First-principles data

At the r2SCAN level, trigonal Ba$_{3}$CaAm$_{2}$O$_{9}$ (No. 164) shows a ⟨V$_{Bader}$⟩(Ba) of 24.4 Å³, a ⟨V$_{Bader}$⟩(Ca) of 10.8 Å³, a ⟨V$_{Bader}$⟩(Am) of 14.0 Å³ and a ⟨V$_{Bader}$⟩(O) of 14.6 Å³.